Relaxed structures from a DFT study of the aqueous cleavage of the Ge-F bond of Ge(OH)3-F by HF; 3 further explicit waters

They can include metastable forms and fragments. Learned potentials proposed many of the starting structures.

The reactants' complex (2 F, 1 Ge, 10 H and 6 O atoms, singlet), relaxed in B3LYP-D4 in a continuum of water:
19
pbc="F F F"
O 2.407 -0.183 0.621
Ge 1.453 -1.371 -0.266
O 1.124 -0.948 -1.942
O 0.054 -1.996 0.599
F 2.541 -2.749 -0.394
F 1.415 2.283 0.174
O -1.336 0.228 -2.093
O -1.049 -0.13 2.256
O -0.883 1.666 0.197
H 2.101 0.741 0.455
H 0.227 -0.542 -2.051
H -0.327 -1.34 1.237
H 0.389 2.023 0.174
H -1.505 0.768 -2.882
H -2.076 -0.4 -2.05
H -1.927 -0.351 2.607
H -0.515 0.111 3.031
H -1.09 1.152 -0.624
H -1.002 1.037 0.951

The products' complex (2 F, 1 Ge, 10 H and 6 O atoms, singlet), relaxed in B3LYP-D4 in a continuum of water:
19
pbc="F F F"
O 0.086 2.485 0.277
Ge 1.146 1.518 -0.745
O 2.365 0.59 0.123
O 0.334 0.619 -2.021
F -0.834 1.031 2.337
F 2.087 2.732 -1.604
O -2.117 -0.31 -1.267
O 1.423 -1.922 0.677
O -1.112 -1.023 1.175
H -0.238 1.987 1.067
H 2.064 -0.334 0.318
H -0.573 0.314 -1.762
H 1.507 -2.549 -0.06
H -1.51 -0.81 0.294
H -2.463 -1.025 -1.826
H 1.835 -2.366 1.436
H -2.825 0.354 -1.233
H -0.215 -1.397 0.984
H -0.96 0.106 1.832

An intermediate (2 F, 1 Ge, 10 H and 6 O atoms, singlet), relaxed in B3LYP-D4 in a continuum of water:
19
pbc="F F F"
O 0.707 1.446 -1.189
Ge 0.366 1.485 0.584
O 1.436 2.346 1.733
O -1.043 0.506 1.182
F 1.434 -0.014 0.782
F -0.727 2.976 0.39
O 0.867 -2.647 0.694
O -1.334 -1.668 -0.188
O -0.536 -0.679 -2.399
H 0.321 2.231 -1.612
H 1.118 3.255 1.858
H -1.839 1.061 1.227
H 1.218 -1.739 0.835
H 0.828 -3.053 1.574
H -0.528 -2.194 0.166
H -1.049 -1.337 -1.127
H -1.33 -0.822 0.383
H -0.02 0.087 -2.039
H 0.111 -1.24 -2.855

An intermediate (2 F, 1 Ge, 10 H and 6 O atoms, singlet), relaxed in B3LYP-D4 in a continuum of water:
19
pbc="F F F"
O 1.62 0.604 -0.72
Ge 0.206 0.789 -1.77
O -1.033 2.06 -1.566
O -0.999 -0.321 -0.618
F -0.048 -0.505 -2.966
F 1.154 1.744 -3
O 1.176 -0.621 1.734
O -1.292 0.664 1.854
O 0.124 -2.58 0.117
H 1.442 0.153 0.139
H -0.781 2.853 -2.066
H -0.62 -1.235 -0.421
H -1.186 0.089 0.274
H 0.359 -0.152 2.014
H 1.821 -0.503 2.448
H -2.046 0.341 2.374
H -1.324 1.632 1.929
H 0.667 -2.093 0.778
H 0.759 -2.918 -0.534
